Computed values

Crystal & Case & Theory & Remark & Transition level above valence band of orthorhombic Hf0.5Zr0.5O2 (+2/+1) [eV] \\
\hline
oxygen at an interstitial site near the junction of orthorhombic-phase Hf$_{0.5}$Zr$_{0.5}$O$_{2}$(100) and amorphous SiO$_{2}$ & 1.6 Å into the orthorhombic Hf0.5Zr0.5O2 from interface 2, bonded to 2 Hf + 1 O + 1 Zr at charge +2, bonded to 1 Hf + 2 Zr at charge -2 & TASK & one site in one model; one charge is only metastable; its depth differs with its charge; the same calculation in HSE06 missed its lab check & -0.46 \\